According to DD-PBE0 on HSE06 geometries, Ca on the Al site adjacent to Sc on the Al site (CaAl–ScAl) in wurtzite aluminum nitride in P6_3mc (charge 0, spin 1/2, about C1 symmetry, nucleus: N with 3 Al at 1.90 to 1.93 Å and 1 Ca at 2.23 Å, with the most spin) has an isotropic ¹⁴N hyperfine coupling a of 22.8 MHz, an axial ¹⁴N hyperfine coupling b (A∥ = a + 2b) of 35.6 MHz, a quadrupole coupling eQVzz/h of ¹⁴N of 5.10 MHz and a net spin on the atom (in its Voronoi cell) of 0.748 electrons.